DFT results

compound & space group & system & method & remark & result \\
\hline
Mn6GaSn & P4/mmm & - & PBEsol & not the ground state; doubtful: the cells may be in different spin or electronic states, so their differences needn't come from the stated change & volume 12.7 Å3/atom \\
Rb$_{2}$TlGaCl$_{6}$ & P4/mmm & - & PET-OMat-S (machine-learned potential) & - & heat of formation -1.47 eV per atom \\
CaIn$_{2}$SiO$_{6}$ & Cc & biaxial ε$_{∥}$ = -1.2%, (001) plane & PBEsol & - & volume 12.8 Å3/atom \\
Ca$_{5}$Au$_{2}$ & C2/c & -2.4% strain applied along the [010] axis & WC & - & electronic DOS in a window of about ±0.4 eV centered on the Fermi energy 0.809 states/eV per atom \\
CsNaTlBi & R3m & - & r2SCAN & - & heat of formation -0.40 eV per atom \\
CdSnBr6 & P-3 & - & r2SCAN & - & theoretical density 4.571 g/cm3; ⟨d$_{NN}$⟩ 2.648 Å; cell length a 6.866 Å; c-axis length 18.97 Å \\
Rb$_{2}$LiRhF$_{6}$ & Fm$\bar{3}$m & - & TASK & - & m$_{e}$* 4.12 mₑ \\
CdGa$_{4}$Sb$_{4}$S & R3m & +2.4% strain applied along the [11$\bar{2}$0] axis & r2SCAN & - & volume 28.6 Å3/atom \\
RuCo$_{4}$Ir$_{3}$ & Pmmm & - & MACE-MPA-0 (machine-learned potential) & - & heat of formation 0.08 eV per atom \\
hexagonal potassium bismuthide & P6$_{3}$/mmc & at p = 1 GPa & LDA & without LO-TO splitting & highest optical phonon frequency at Γ 147 cm-1 \\
Hf$_{3}$SSe$_{3}$Te$_{2}$ & Cm & biaxial ε$_{∥}$ = +1.6%, (100) plane & LDA & - & calculated energy band gap 0.00 eV \\
AlB2-type chromium diboride & - & biaxial ε$_{∥}$ = -1.5%, (0001) plane & PBEsol & - & orbital magnetic moment of the most magnetic element -0.008 μ_B; E$_{strain}$ 4.547 meV per atom \\